With HSE06, we obtain for Hf2ZrTiO8 in P-42m (-1.5% biaxial strain in the (001) plane) a theoretical smallest direct gap of 5.257 eV.